DFT results

transition-state theory on rev-vdW-DF2//r²SCAN+rVV10 run on amorphous SiO2 film surface with an areal OH density of 4.1/nm², isopropoxodimethylaluminium adsorbed on a full inhibitor layer of acetic acid (bound by AcOH + OH* → C2H3O2* + H2O; 3.4 per nm²), less one molecule per cell,, lateral cell area: 1.45 nm² (remark: not checked against measurements; one patch of a glass that a learned potential made; the slab has a lower form; with estimated vibrations) finished: activation energy for molecular desorption from the Arrhenius equation at 250 °C = 1.20 eV, base-10 logarithm of the rate constant for desorption of the intact molecule in s⁻¹ at 150 °C = 5.9, base-10 logarithm of the rate constant for desorption of the intact molecule in s⁻¹ at 250 °C = 8.6, base-10 logarithm of the rate constant for desorption of the intact molecule in s⁻¹ at 350 °C = 10.5
PBE0-D3(BJ)//ωB97X-D3(BJ) run on gaseous CoI3, name: cobalt triiodide (remark: not checked against measurements; not a one-electron transition, so may not be a spectrum's first strong band; probably a little low, as the bonds to iodine come out too short) finished: vertical EA = 3.97 eV, E(neutral) − E(anion) at the anion's equilibrium geometry = 4.36 eV
LAK ΔSCF on r²SCAN geometries run on orthorhombic Hf0.5Zr0.5O2 between TiN(111) electrodes with 5.6 more O per nm², added B atom (bonded to 1 O at 1.49 Å, 3 Ti at 2.18 to 2.31 Å and 1 Hf at 2.36 Å; 1.6 Å into the orthorhombic Hf0.5Zr0.5O2 from the electrode's outer plane that the polarization points towards) at interstitial B (1.6 Å into the orthorhombic Hf0.5Zr0.5O2 from the electrode's outer plane that the polarization points towards) in a stack (remark: atoms' shifts narrowly missed their lab check; one small model of the interface; the oxide has a head-to-head domain wall; includes a wider rearrangement of the stack; atoms move off their sites; the oxide's binding energies are probably too high) finished: B 1s core-electron binding energy (CEBE) from the Fermi level, with one-line calibration to experiment = 188.22 eV
CCSD(T)//PBE0-D3(BJ) run on gas-phase reaction TiI4 + H2 → TiHI3 + HI (remark: not checked against measurements) finished: ΔH(298 K) of reaction = 168.5 kJ/mol
B2GP-PLYP-D3(BJ)//ωB97X-D3(BJ) run on the gas-phase dissociative ionization e⁻ + C6H5I → Ph + I⁺ + 2 e⁻, parent molecule: iodobenzene (remark: this method's mean absolute error is over its lab check's limit) finished: thermodynamic threshold energy at 0 K = 13.17 eV
HSE06 run on fully strained Al0.5Ga0.5N on GaN(0001), interface 2, between N-face (000-1) GaN and Al0.5Ga0.5N (remark: the alloy is an ordered stand-in; this method missed its lab check) finished: valence band offset (VBM of GaN less that of Al0.5Ga0.5N) = 0.34 eV
LAK ΔSCF on r²SCAN geometries run on amorphous oxide with a metal composition of In:Ga:Zn = 1:3:6, O atom (neighbours Ga at 1.84 Å (which has 4 O), Ga at 1.87 Å (4 O), Zn at 2.01 Å (5 O)), defect-free quenched configuration #1 (remark: not checked against measurements; a learned potential made the glass) finished: O 1s core-level binding energy shift relative to the O average in the defect-free film = 0.27 eV
r²SCAN run on C (carbon) [Fd-3m], S_C, net charge +2 e finished: S self-force constant (same in all directions) = 49.0 eV/Å²
r²SCAN+rVV10 run on Sr-doped tetragonal (P42/nmc) Hf0.5Zr0.5O2 with Sr on 3.12% of cation sites and compensating vacancies on 1.56% of O sites, film constrained in plane to the (001) net of the polar phase, biaxially strained by -1%, own lowest-energy orientation, alloy modeled by one Zr16Hf15SrO63 SQS finished: effective coordination number of strontium = 6.9, mean interatomic distance from Sr to its bonded neighbors = 2.437 Å, effective coordination number of hafnium = 6.4, mean interatomic distance from Hf to its bonded neighbors = 2.124 Å, effective coordination number of zirconium = 6.7, mean interatomic distance from Zr to its bonded neighbors = 2.148 Å
CCSD(T)//ωB97X-D3(BJ) run on gas-phase dissociative ionization e⁻ + ZnMe(OiPr) → Zn(OiPr) + CH3⁺ + 2 e⁻ (remark: not checked against measurements) finished: thermodynamic threshold energy at 0 K = 13.09 eV
r²SCAN+rVV10//rev-vdW-DF2 run on HCHO on N/Ti-terminated TiN(100) (remark: the same calculation in rev-vdW-DF2 missed its lab check) finished: energy of adsorption (negative = exothermic) = -1.66 eV, ΔE_form with CH4, H2O and H2 gases as the energy reference = 0.95 eV
B2GP-PLYP-D3(BJ)//ωB97X-D3(BJ) run on the gas-phase ion-pair formation e⁻ + SnH(OMe)2 → Sn(OMe)2⁺ (rearranged) + H⁻ + e⁻ (remark: not checked against measurements) finished: thermodynamic threshold energy at 0 K = 8.60 eV